First-principles data

## TaSF2 (P4/mmm), +2% biaxial strain in the (001) plane
LDA results
density of states within about 0.2 eV of the Fermi level: 0.461 states/eV per atom
mean Fermi velocity: 5.071 10⁵ m/s
mean in-plane stress, positive in tension: 5.695 GPa

## hexagonal Cu1 S3 Se1 Te1 Y3 (P-6, #174)
PBE results
remark: doubtful
hole mass (harmonic mean over directions): 2.081 m_e

## rhombohedral Li2 Nb1 S6 Ta1 (R-3, #148), -1% strain applied along the [0001] axis
PBEsol results
lattice constant a: 6.239 Å
lattice constant c: 16.36 Å
density: 4.338 g/cm³
mean distance to the nearest neighbour: 2.427 Å
shortest distance from Li to its first shell of neighbours: 2.476 Å
longest distance from Li to its first shell of neighbours: 2.641 Å

## cubic Co1 Cr4 Fe1 S8 (F-43m, #216)
PBE results
remark: not the ground state; doubtful
magnetic moment: 0.8 μB/atom

## VZr2N3 (P-3m1)
PET-OMAD-S (machine-learned potential) results
volume: 11 Å³/atom

## tetragonal As2 Fe1 K1 Ni1 (I-4m2, #119)
LAK results
density of states within about 0.2 eV of the Fermi level: 0.408 states/eV per atom

## ordered MoTe1.5S0.5, freestanding sheet, in-plane strain: +2.4%, biaxial
LDA results
remark: doubtful
ionization potential: 5.0 eV

## rhombohedral O8 Si1 Sn2 W1 (R3m, #160)
WC results
hole mass (harmonic mean over directions): 3.050 m_e